Simulation summary

Q: What does optB88-vdW//rev-vdW-DF2 give for the reaction CHC(O)O* + O* → CC(O)O* + OH* on Mo(110) (remark: the same calculation in rev-vdW-DF2 missed its lab check)?
A: The transition-state energy relative to the separately adsorbed reactants is 1.49 eV.

Q: What does RPBE//rev-vdW-DF2 give for the reaction Ru(tmm)* + O* → Ru(CH2C(CH)CH2)* + OH* on Ru(10-11) (tmm: trimethylenemethane)?
A: The transition-state energy relative to the separately adsorbed reactants is 1.55 eV.

Task: estimate the rev-vdW-DF2 result for the elementary step cyclo[C(CH2)CHCHCHCH]* + O* -> cyclo[C(CH)CHCHCHCH]* + OH* on the Ir(211) surface (remark: this method missed its lab check).
Answer: transition-state energy relative to the separately adsorbed reactants 1.67 eV

Task: estimate the optB88-vdW//rev-vdW-DF2 result for RhCl3* + AlH2* → AlH2Cl* + RhCl2* on Rh(111) (remark: the same calculation in rev-vdW-DF2 missed its lab check; a bond is so stretched that an adsorbate may be little more than its pieces; only an estimate, as no saddle converged).
Answer: transition-state energy relative to the separately adsorbed reactants 0.08 eV